[r2SCAN shifted to the HSE06 gap with spin–orbit coupling] BiLuO8V2 (space group I-4m2): threshold energy for direct absorption of 1 per micrometer = 3.98 eV, calculated absorption onset energy minus bandgap = 0.10 eV, threshold energy for direct absorption of 10 per micrometer = 4.12 eV, optical absorption coefficient for vertical transitions at a wavelength of 589 nm = 0.00 per μm, ideal solar cell efficiency η (thickness L = 0.5 μm, direct absorption) = 0.0 %
[r2SCAN+rVV10 shifted to the HSE06 gap] C8H9BrOS (space group P-1): threshold energy for direct absorption of 1 per micrometer = 4.50 eV, calculated absorption onset energy minus bandgap = 0.22 eV, threshold energy for direct absorption of 10 per micrometer = 5.76 eV, optical absorption coefficient for vertical transitions at a wavelength of 589 nm = 0.00 per μm, ideal solar cell efficiency η (thickness L = 0.5 μm, direct absorption) = 0.0 %
[r2SCAN+U shifted to the HSE06 gap] Cl6HgK2U (space group R3): threshold energy for direct absorption of 1 per micrometer = 3.34 eV, calculated absorption onset energy minus bandgap = 0.41 eV, threshold energy for direct absorption of 10 per micrometer = 4.60 eV, optical absorption coefficient for vertical transitions at a wavelength of 589 nm = 0.00 per μm, ideal solar cell efficiency η (thickness L = 0.5 μm, direct absorption) = 1.4 %
[r2SCAN shifted to the HSE06 gap] GeLu2O5 (space group C2/c): threshold energy for direct absorption of 1 per micrometer = 5.82 eV, calculated absorption onset energy minus bandgap = 0.27 eV, threshold energy for direct absorption of 10 per micrometer = 6.90 eV, optical absorption coefficient for vertical transitions at a wavelength of 589 nm = 0.00 per μm, ideal solar cell efficiency η (thickness L = 0.5 μm, direct absorption) = 0.0 %
[r2SCAN shifted to the HSE06 gap] Ca3Hf4O12Sr (space group Pm): threshold energy for direct absorption of 1 per micrometer = 6.20 eV, calculated absorption onset energy minus bandgap = 0.13 eV, threshold energy for direct absorption of 10 per micrometer = 6.48 eV, optical absorption coefficient for vertical transitions at a wavelength of 589 nm = 0.00 per μm, ideal solar cell efficiency η (thickness L = 0.5 μm, direct absorption) = 0.0 %
[r2SCAN shifted to the HSE06 gap] KAmHfZrO6 (space group Cm): threshold energy for direct absorption of 1 per micrometer = 3.26 eV, calculated absorption onset energy minus bandgap = 0.00 eV, threshold energy for direct absorption of 10 per micrometer = 6.20 eV, optical absorption coefficient for vertical transitions at a wavelength of 589 nm = 0.00 per μm, ideal solar cell efficiency η (thickness L = 0.5 μm, direct absorption) = 1.9 %
[r2SCAN shifted to the HSE06 gap] F7K2Ta (space group Pnma): threshold energy for direct absorption of 1 per micrometer = 8.03 eV, calculated absorption onset energy minus bandgap = 0.13 eV, threshold energy for direct absorption of 10 per micrometer = 8.66 eV, optical absorption coefficient for vertical transitions at a wavelength of 589 nm = 0.00 per μm, ideal solar cell efficiency η (thickness L = 0.5 μm, direct absorption) = 0.0 %
[r2SCAN+rVV10 shifted to the HSE06 gap] C6H14N2O2Si (space group P-1): threshold energy for direct absorption of 1 per micrometer = 6.09 eV, calculated absorption onset energy minus bandgap = 0.16 eV, threshold energy for direct absorption of 10 per micrometer = 6.18 eV, optical absorption coefficient for vertical transitions at a wavelength of 589 nm = 0.00 per μm, ideal solar cell efficiency η (thickness L = 0.5 μm, direct absorption) = 0.0 %
[r2SCAN+rVV10 shifted to the HSE06 gap] AsCdLiS4 (space group I-4): threshold energy for direct absorption of 1 per micrometer = 3.53 eV, calculated absorption onset energy minus bandgap = 0.31 eV, threshold energy for direct absorption of 10 per micrometer = 3.86 eV, optical absorption coefficient for vertical transitions at a wavelength of 589 nm = 0.00 per μm, ideal solar cell efficiency η (thickness L = 0.5 μm, direct absorption) = 1.1 %
[r2SCAN+U shifted to the HSE06 gap] AlF6LiNi (space group P4_2nm): threshold energy for direct absorption of 1 per micrometer = 6.74 eV, calculated absorption onset energy minus bandgap = 0.11 eV, threshold energy for direct absorption of 10 per micrometer = 7.14 eV, optical absorption coefficient for vertical transitions at a wavelength of 589 nm = 0.00 per μm, ideal solar cell efficiency η (thickness L = 0.5 μm, direct absorption) = 0.0 %
[r2SCAN shifted to the HSE06 gap] LaO6TiV (space group P3): threshold energy for direct absorption of 1 per micrometer = 4.20 eV, calculated absorption onset energy minus bandgap = 0.07 eV, threshold energy for direct absorption of 10 per micrometer = 4.27 eV, optical absorption coefficient for vertical transitions at a wavelength of 589 nm = 0.00 per μm, ideal solar cell efficiency η (thickness L = 0.5 μm, direct absorption) = 0.0 %
[r2SCAN shifted to the HSE06 gap] NaDy(SO4)2·H2O (space group P3_121) (remark: 4f levels left out): threshold energy for direct absorption of 1 per micrometer = 8.51 eV, calculated absorption onset energy minus bandgap = 0.63 eV, threshold energy for direct absorption of 10 per micrometer = 8.67 eV, optical absorption coefficient for vertical transitions at a wavelength of 589 nm = 0.00 per μm, ideal solar cell efficiency η (thickness L = 0.5 μm, direct absorption) = 0.0 %
[r2SCAN+rVV10 shifted to the HSE06 gap] C6H18O8P2Zn (space group C2/c): threshold energy for direct absorption of 1 per micrometer = 7.25 eV, calculated absorption onset energy minus bandgap = 0.05 eV, threshold energy for direct absorption of 10 per micrometer = 8.06 eV, optical absorption coefficient for vertical transitions at a wavelength of 589 nm = 0.00 per μm, ideal solar cell efficiency η (thickness L = 0.5 μm, direct absorption) = 0.0 %
[r2SCAN shifted to the HSE06 gap] EuGeLi2O2S2 (space group C2): threshold energy for direct absorption of 1 per micrometer = 2.83 eV, calculated absorption onset energy minus bandgap = 0.11 eV, threshold energy for direct absorption of 10 per micrometer = 3.14 eV, optical absorption coefficient for vertical transitions at a wavelength of 589 nm = 0.00 per μm, ideal solar cell efficiency η (thickness L = 0.5 μm, direct absorption) = 6.5 %
[r2SCAN+rVV10 shifted to the HSE06 gap] C12H10Cu3N36O2 (space group P-1): threshold energy for direct absorption of 1 per micrometer = 3.25 eV, calculated absorption onset energy minus bandgap = 0.11 eV, threshold energy for direct absorption of 10 per micrometer = 5.54 eV, optical absorption coefficient for vertical transitions at a wavelength of 589 nm = 0.00 per μm, ideal solar cell efficiency η (thickness L = 0.5 μm, direct absorption) = 2.1 %
[r2SCAN shifted to the HSE06 gap] B3H12NaZn (space group P2_1/c): threshold energy for direct absorption of 1 per micrometer = 7.44 eV, calculated absorption onset energy minus bandgap = 0.36 eV, threshold energy for direct absorption of 10 per micrometer = 7.76 eV, optical absorption coefficient for vertical transitions at a wavelength of 589 nm = 0.00 per μm, ideal solar cell efficiency η (thickness L = 0.5 μm, direct absorption) = 0.0 %